Formula & Space group & Case & Method & Result \\
\hline
NiCuAl3Ge & R3m & spin-orbit: if heavy & phonons alone in r2SCAN, at 300 K & ρ$_{ph}$(300 K) from r2SCAN with any SOC correction 7.11 uOhm cm; r2SCAN electron mean free path at 300 K, including any spin-orbit correction 15.0 nm \\
ZrGeSi & Cmcm, #63 & spin-orbit: if heavy & phonons alone in r2SCAN, at 300 K & ρ$_{ph}$(300 K) from r2SCAN with any SOC correction 20.83 uOhm cm; r2SCAN electron mean free path at 300 K, including any spin-orbit correction 14.6 nm \\
Pd$_{2}$Al & Fm$\bar{3}$m, #225 & spin-orbit: if heavy & phonons alone in r2SCAN, at 300 K & ρ$_{ph}$(300 K) from r2SCAN with any SOC correction 3.47 uOhm cm; r2SCAN electron mean free path at 300 K, including any spin-orbit correction 38.6 nm \\
ScCoB$_{2}$ & Pnma, #62 & spin-orbit: if heavy & phonons alone in r2SCAN, at 300 K & ρ$_{ph}$(300 K) from r2SCAN with any SOC correction 56.22 uOhm cm; r2SCAN electron mean free path at 300 K, including any spin-orbit correction 7.8 nm \\
ScMg7N2 & P-3m1 & spin-orbit: if heavy & phonons alone in r2SCAN, at 300 K & ρ$_{ph}$(300 K) from r2SCAN with any SOC correction 13.17 uOhm cm; r2SCAN electron mean free path at 300 K, including any spin-orbit correction 16.9 nm \\
Mg$_{2}$AgIn & P4/mmm, #123 & spin-orbit: if heavy & phonons alone in r2SCAN, at 300 K & ρ$_{ph}$(300 K) from r2SCAN with any SOC correction 8.24 uOhm cm; r2SCAN electron mean free path at 300 K, including any spin-orbit correction 13.5 nm \\
Y$_{3}$Ga$_{5}$Si & P$\bar{6}$2m, #189 & spin-orbit: if heavy & phonons alone in r2SCAN, at 300 K & ρ$_{ph}$(300 K) from r2SCAN with any SOC correction 32.65 uOhm cm; r2SCAN electron mean free path at 300 K, including any spin-orbit correction 5.7 nm \\
Hf$_{2}$InC MAX phase & P6$_{3}$/mmc, #194 & spin-orbit: if heavy & the Boltzmann equation for a metal (on r2SCAN's electron-phonon coupling, with PBEsol's spin-orbit correction) & ρ$_{ph}$(300 K) from r2SCAN with any SOC correction 12.99 uOhm cm; ρ$_{el}$-ph (T = 300 K, lowest-resistivity direction) 9.40 uOhm cm; ρ$_{max}$/ρ$_{min}$ over crystal directions 5.84; r2SCAN electron mean free path at 300 K, including any spin-orbit correction 15.6 nm; r2SCAN Drude scattering time τ of electrons at 300 K, including any SOC correction 22.3 fs; electrical resistivity of a square nanowire 8 nm wide at 300 K (r2SCAN, with any SOC correction) 18.9 uOhm cm \\
YScTi$_{2}$B$_{8}$ & P6/mmm, #191 & spin-orbit: if heavy & phonons alone in r2SCAN, at 300 K & ρ$_{ph}$(300 K) from r2SCAN with any SOC correction 8.55 uOhm cm; r2SCAN electron mean free path at 300 K, including any spin-orbit correction 15.7 nm \\
SrAl$_{3}$Si & I4mm, #107 & spin-orbit: if heavy & phonons alone in r2SCAN, at 300 K & ρ$_{ph}$(300 K) from r2SCAN with any SOC correction 20.87 uOhm cm; r2SCAN electron mean free path at 300 K, including any spin-orbit correction 8.0 nm \\
CaZrSb & P4/nmm, #129 & spin-orbit: if heavy & the Boltzmann equation for a metal (on r2SCAN's electron-phonon coupling, with PBEsol's spin-orbit correction) & ρ$_{ph}$(300 K) from r2SCAN with any SOC correction 27.46 uOhm cm; ρ$_{el}$-ph (T = 300 K, lowest-resistivity direction) 18.69 uOhm cm; ρ$_{max}$/ρ$_{min}$ over crystal directions 23.84; r2SCAN electron mean free path at 300 K, including any spin-orbit correction 18.3 nm; r2SCAN Drude scattering time τ of electrons at 300 K, including any SOC correction 25.5 fs; electrical resistivity of a square nanowire 8 nm wide at 300 K (r2SCAN, with any SOC correction) 41.5 uOhm cm \\
Lu$_{3}$SiSe$_{2}$ & P$\bar{3}$m1, #164 & spin-orbit: if heavy & the Boltzmann equation for a metal (on r2SCAN's electron-phonon coupling, with PBEsol's spin-orbit correction) & ρ$_{ph}$(300 K) from r2SCAN with any SOC correction 24.68 uOhm cm; electrical resistivity due to phonon scattering at 300 K in the direction of highest conductivity (r²SCAN plus any spin-orbit coupling correction) 23.70 uOhm cm; resistivity anisotropy ρ$_{max}$/ρ$_{min}$ (r2SCAN, with any spin-orbit correction) 1.06; r2SCAN electron mean free path at 300 K, including any spin-orbit correction 8.5 nm; τ$_{Drude}$(300 K) 10.4 fs; electrical resistivity of a square nanowire 8 nm wide at 300 K (r2SCAN, with any SOC correction) 52.1 uOhm cm \\